First-principles data

* a-InGaZnO4 cooled at a rate of 3 × 10¹² K/s, Ga atom (bonded to 5 O; to 6 O without the defect; 2.21 Å from the defect) at an O vacancy holding one H (charge +1; as H on metal; the missing O was bonded to 2 In, 1 Ga and 1 Zn; nearest metals In at 2.1 Å, Zn at 2.2 Å, Ga at 2.2 Å, In at 2.8 Å and Ga at 3.3 Å): r2SCAN meta-GGA (remark: such values missed their lab check; a learned potential made the glass; includes a lasting rearrangement of the glass) ⁷¹Ga quadrupolar coupling constant C_Q -13.6 MHz, asymmetry parameter of the nuclear quadrupole interaction 0.81